Calculated properties

Formula, Space group, System, Theory, Remark, Result
one Si atom on free-standing graphene with a divacancy rebuilt as three pentagons and three heptagons, -, permeation TS, r2SCAN+rVV10, bonds of the sheet break open, "harmonic frequency of the adsorbate's highest mode (frozen substrate) 446 cm^-1; harmonic frequency of the adsorbate's 2nd highest mode (frozen substrate) 349 cm^-1; harmonic vib. freq. of the guest (3rd highest, fixed host) 191 cm^-1"
rutile SnO2, "P42/mnm, no. 136", "Nb_{Sn}-In_{Sn} complex, charge +1, spin 1/2, about Cs symmetry, nucleus: Sn with 6 O at 1.99 to 2.16 Å, 2.16 Å from the atom with the most spin", r2SCAN on HSE06 geometries, the isotropic part lacks core polarization, isotropic component of the tin-119 hyperfine tensor 128 MHz; A_dip(¹¹⁹Sn) (A∥ = A_iso + 2A_dip) 4.07 MHz
bare Cu(100) surface, -, "ordered monolayer of the phosphonic acid C12H24F3O3P (R-PO(OH)2 → RPO3H* + ½ H2, R = 12,12,12-trifluorododecyl), 2-molecule cell, 4.51 molecules/nm²", rev-vdW-DF2, this kind of calculation missed its lab check, "film thickness from the topmost atom of the uncoated substrate to the topmost atom of the monolayer, ignoring hydrogen 16.2 Å"
clean W(110) surface, -, "surface W atom (bonded to 10 W, and to Sn of the adsorbate; level with the adsorbate-free surface's top heavy atom; one of 2 alike) beside reacted SnCl4 (split into Sn (on W) and 4 × Cl (on W)), coverage 0.88 × 10¹⁴ cm⁻²", RPBE ΔSCF on r2SCAN+rVV10 geometries, "its lab check passed, but had no case like this; other products may be lower", "W 4f7/2 binding energy (referenced to the Fermi level, calibrated to one measured line) 31.04 eV; W 4f7/2 CLS relative to the substrate component -0.35 eV"
a shorted capacitor of wurtzite Al0.67Sc0.33N (0001) between Ru(0001) electrodes, -, "10 cation planes thick, ordered alloy with zigzag chains of the rarer cation, hcp Ru strained to fit the film, abrupt single-domain model", LDA on r2SCAN+rVV10 geometries, the same calculation in r2SCAN+rVV10 missed its lab check; includes any change in the interface's bonding, electron barrier with polarization pointing away from the electrode minus that with it pointing toward the electrode -0.31 eV
Si vacancy with added 4 H near the interface of pseudomorphic Si0.5Ge0.5 on Si(001), -, distance from interface 1 into the Si: 3.4 Å, HSE, one site in one model; not checked against measurements, "E_pass (vs. H2 molecules, EF at Si0.5Ge0.5 midgap, exothermic if negative) -2.85 eV"
CoSi2(111) with Si–Co–Si trilayer termination and 3.6 S atoms nm⁻² adsorbed on the initially clean surface, -, "reaction H2S(g) → S(surface) + H2(g), 1.10 nm² surface cell", r2SCAN+rVV10, "not checked against measurements; a rebuilt layer, which a real surface needn't reach", "coverage-averaged reaction energy, 0 → this coverage -1.29 eV"
amorphous InGaZnO_x (In/Ga/Zn molar ratio 3/1/1), -, "O atom (bonded to 3 In; 3.14 Å from the defect) at interstitial H (charge -1; as a hydroxyl; nearest metals Zn at 2.6 Å, In at 2.9 Å, In at 2.9 Å, Ga at 3.0 Å and In at 3.1 Å)", r²SCAN, "not checked against measurements; a learned potential made the glass; it may ionize in a larger cell; metals trap two of the electrons, and in HSE06 such forms are almost never as stable as charge +1; without the cell's charged background, about 0.2 eV higher per unit of positive charge; with the core hole its sign may differ", initial-state contribution to the O 1s binding energy shift from the average over O atoms in the defect-free film -0.22 eV; initial-state O 1s core-level shift (CLS) from the same atom's binding energy in the pristine structure -0.15 eV
N_O defect near the interface between amorphous HfO2 and the amorphous In3GaZn2O8 beneath it, -, "site with 3 In and 1 Zn neighbors in amorphous In3GaZn2O8, 2.6 Å away from interface 1", r²SCAN, one site in one model; includes a wider rearrangement of the stack; not converged with the cell's size; its depth differs with its charge; the same calculation in HSE06 missed its lab check, "disproportionation energy U_eff for 2 D^q → D^(q+1) + D^(q−1), q = +4 0.51 eV; disproportionation energy U_eff for 2 D^q → D^(q+1) + D^(q−1), q = +3 0.13 eV; disproportionation energy U_eff for 2 D^q → D^(q+1) + D^(q−1), q = +2 -0.52 eV"
cubic Y2O3, "Ia-3, no. 206", "Sb_{Y} defect, charge +1, spin 1/2, on the Y site with 6 O at a mean 2.28 Å, about C3 symmetry, nucleus: Y with 6 O at 2.24 to 2.36 Å, 3.52 Å from the atom with the most spin, mean of 3 alike", DD-PBE0 on HSE06 geometries, this charge is never the stable one, site spin magnetisation (Voronoi-cell integration) 0.005 electrons
"an NbOI2-type monolayer of NbOFCl (F above, Cl below)", -, "in a form with the cell's two metals shifted opposite ways, on its own relaxed lattice", r²SCAN, not checked against measurements, relative energy vs. the polar state -6.1 meV per 8-atom cell
reaction Al(acac)Cl2* → Al(acac)Cl* + Cl* on Al-terminated Ni2Al3(10-11), -, acac: acetylacetonate, RPBE//rev-vdW-DF2, this method puts whole depositions too far uphill, energy of reaction with all species adsorbed separately -0.45 eV
wurtzite-type GaN with lithium substituted on 8.33% and silicon on 16.7% of the cation sites, -, "stress-free, one Ga36Si8Li4N48 SQS, most favourable unconstrained ferroelectric reversal path identified in a cell of 48 f.u.", r2SCAN+rVV10, not checked against measurements, ΔEsw (switching barrier) 123.8 meV per formula unit
Sn at the coincidence interface of Mo(110) with bcc Ta(110), -, "one solute atom per 0.63 nm², matched at 9:8 surface cells, rotated by 19.5°, Ta strained by 1.1% and 1.1%", r²SCAN, "not checked against measurements; an idealized interface, with no sites tried inside the Ta; an atom of the conductor has entered the other material", free-surface segregation energy of a solute from a substitutional site in bulk Mo to the Mo fracture surface (negative if bound) -2.87 eV
clean Ru(0001) surface, -, "C atom (bonded to 3 H and Si; one of 2 alike) of intact adsorbed SiMe2Cl2, coverage 0.99 × 10¹⁴ cm⁻²", PBEsol ΔSCF on r2SCAN+rVV10 geometries, "not checked against measurements; at best metastable, as a reacted form is lower; the hole is probably overscreened in this small cell", "core-level C 1s binding-energy shift (relative to C bonded to 3 H and Si in gaseous SiMe2Cl2, after adding the adsorbate-free surface's work function) -0.75 eV"
Cl diffusion along the Σ13 (510)[001] symmetric tilt grain boundary in bcc Mo, -, -, RPBE, the same calculation in r2SCAN missed its lab check, "ΔE_sub of Cl relative to the most stable Cl state there 0.00 eV; interstitial or interstitialcy Cl defect energy, with the most stable Cl state there as zero 0.26 eV"
[Mn(C2O4)(OH)(H2O)3]− in water, -, "octahedral, sextet, ligand bound by 2 carboxyl O; ligand, in any protonation state: oxalate", ωB97M-V/SMD//B3LYP-D4 with no outer waters, -, intrinsic atomic orbital partial charge on manganese 1.42 e; q_IAO(oxalate) -1.80 e; IAO group charge averaged over the water ligands 0.06 e; hydroxo ligand charge q(OH) from IAO population analysis -0.81 e; max q_IAO(H) 0.427 e; integrated spin density on Mn 4.78
product complex of the gas-phase protolysis Al(CH3CH(CH3)O)(CH3)2 + HBr → Al(CH3)2Br + CH3CH(CH3)OH, -, in the singlet electronic state, PBE0-D3(BJ)//ωB97X-D3(BJ), not checked against measurements, enthalpy relative to the separated reactants at 298 K -135.7 kJ/mol
amorphous InGaZnO_x (In/Ga/Zn molar ratio 2/1/3), -, "In atom (bonded to 5 O; 3.75 Å from the defect) at an O vacancy (charge 0; the missing O was bonded to 1 In and 3 Zn; nearest metals In at 1.4 Å, Zn at 1.9 Å, Zn at 2.0 Å, Zn at 2.2 Å and Zn at 3.2 Å)", HSE06 on r2SCAN geometries, "such values missed their lab check, which had only other elements; a learned potential made the glass; the sign means little, as η is near 1", indium-115 quadrupolar coupling C_Q -156 MHz
MgO, "Fm-3m, no. 225", "Li_{Mg}-B_{Mg} complex, -1 charge state, S = 1/2, symmetry close to Cs", HSE, -, integrated spin density summed over all B sites 0.65 electrons; integrated spin density summed over all Li sites 0.00 electrons; integrated spin density summed over all Mg sites 0.06 electrons; integrated spin density summed over all O sites 0.29 electrons
amorphous InGaZnO_x (In/Ga/Zn molar ratio 2/3/1), -, "Zn atom (bonded to 5 O at 1.96 to 2.24 Å), pristine structure from quench run 7", r2SCAN with semicore states, such values missed their lab check; a learned potential made the glass, ⁶⁷Zn NMR quadrupolar coupling parameter C_Q 32.4 MHz
amorphous InGaZnO4, -, "O atom (bonded to 2 Ga and 1 Zn; 3.40 Å from the defect) at an O vacancy holding one H (charge -1; as H on metal; the missing O was bonded to 1 In and 2 Ga; nearest metals Ga at 1.7 Å, Ga at 1.8 Å, In at 2.4 Å, Zn at 2.8 Å and Zn at 3.2 Å)", LAK on r2SCAN geometries, "such values missed their lab check; a learned potential made the glass; metals trap two of the electrons, and in HSE06 such forms are almost never as stable as charge +1", ¹⁷O quadrupolar coupling constant C_Q 4.06 MHz
"near-interfacial V_O defect with one N atom added, a-SiO2 on a-InGaZnO4, model #2", -, "a-InGaZnO4 side of interface 2, d = 0.5 Å", TASK, one site in one model; one charge is only metastable; the glass itself may hold the carrier; includes a wider rearrangement of the stack; the same calculation in HSE06 missed its lab check, (+4/+2) charge transition level above the a-InGaZnO4 VBM -0.21 eV
"Ge(110), with one H on each top Ge atom, after adsorbing 0.7 HF per nm²", -, 1.36 nm² cell, r2SCAN+rVV10, "a rebuilt layer, which a real surface needn't reach; from a provisional projection", average ICOHP of the H-Ge bonds for added H coordinated to 1 Ge -5.90 eV; average H–Ge ICOBI of added H atoms coordinated to 1 Ge 0.87
sapphire (Al2O3), -, "Zr_{Al}-Cl_{O} complex, lowest-energy structure taken separately for each charge", HSE, the spin is unsure; the supercell may bias an open shell's anisotropy; not checked against measurements, lowest principal value of the force dipole tensor at defect charge q = 0 (positive when it dilates the crystal) 28.8 eV; middle principal value of the elastic dipole tensor Pij at q = 0 (positive = expands the crystal) 41.2 eV; largest principal value of the elastic dipole tensor in charge state 0 (positive for lattice expansion) 48.0 eV
exchange reaction ReF6(g) + SiH2Cl2(g) → ReClF5(g) + SiH2ClF(g), -, -, PW6B95-D3(BJ)//ωB97X-D3(BJ), not checked against measurements; strong spin-orbit coupling is left out, activation enthalpy ΔH‡ at 298 K for the doublet pathway from isolated reactants 95.5 kJ/mol
anatase TiO2, I41/amd, "Zn on Ti's site, net spin 2 μB at charge +2 and 1 μB at charge +1", r2SCAN + one-dimensional multiphonon theory with HSE06 coupling, "the same atoms are lower as another defect; one charge would lose its carrier to a band; from an extrapolated curve; other routes probably dominate; such values missed their lab check badly, and real capture can be far faster", "electron capture cross-section σn at 300 K via direct multiphonon emission, defect charge q = +2 before capture 8.2e-22 cm²"
Ga7AlAs8, F-43m, "interstitial Au, an ordered alloy, with the pure elements as reservoirs", HSE, a lower state may be missing; not checked against measurements, E_form (EF at midgap) 2.45 eV; stable charge state q at midgap EF 1 e; ΔEf(q = +1) with the Fermi energy at the VBM 1.71 eV; ΔEf(q = -1) with the Fermi energy at the VBM 4.20 eV
Al3Hf, I4/mmm, "free-standing 0.47 nm diameter [100] nanowire, D022 structure, 4 atoms per repeat, as Al3Hf, 300 K, current along the wire", PBEsol on rescaled r2SCAN geometries, not checked against measurements; functionals differ widely on its moments, conductance in the ballistic limit 2.74 G₀; specific ballistic conductance Gb/A 1.22 ×10¹⁵ S/m²; conductance per unit cross section relative to bulk in the ballistic limit 2.35; electrical conductivity normalized to the bulk value for the same constant relaxation time 1.44; majority-spin fraction of the ballistic conductance 49 %
cubic In2O3, -, "Au_{In} defect, on In bonded to 6 O at 2.18 Å on average, magnetization 0 μB per cell at charge +2 and 1 μB per cell at charge +1", HISS + one-dimensional multiphonon theory with HSE06 coupling, "one charge is never the lowest (negative U); the carrier changes its orbital on the way; from an extrapolated curve; other routes probably dominate; such values missed their lab check badly, and real capture can be far faster", "electron capture cross-section σn at 300 K via direct multiphonon emission, defect charge q = +2 before capture 6.1e-15 cm²"
homogeneous gas-phase protolytic reaction between HfF4 and HBr producing HfBrF3 and HF, -, -, CCSD(T)//ωB97X-D3(BJ), "the same calculation in ωB97M-V missed its lab check on activation energies; the saddle lies below the separated products; its basis overbinds saddles with such heavy atoms, so the barrier is probably too low", enthalpy barrier at 298 K with respect to the free reactants on the singlet potential energy surface 11.7 kJ/mol
CH3N(CH3)CH2CH2NCH3 surface species on a NiAl(100) slab with aluminum termination, -, -, RPBE//rev-vdW-DF2, the same calculation in rev-vdW-DF2 missed its lab check, "formation energy referenced to gas-phase CH4, NH3 and H2 5.30 eV"